With r2SCAN+rVV10, we obtain for the reaction SiMe3Cl → SiC2H6* + CH3* + Cl* (SiMe3Cl = chlorotrimethylsilane) on clean (0001) surface of ruthenium (A = 1.01 nm² per cell) (remark: not checked against measurements; other bonds change too) a reaction energy (from the separated reactants to the adsorbed products, with the surface annealed) of -2.57 eV.

Calculations on the reaction MoO2Cl2 → MoOCl2* + O* at a full inhibitor layer of HCOOH (bound by HCOOH → CHO2* + ½ H2; 7.2 per nm²) on bare Mo(110) (1.54 nm² cell) with optB88-vdW//r2SCAN+rVV10 (remark: not checked against measurements) yield a reaction energy (from the separated reactants to the adsorbed products) of -0.57 eV.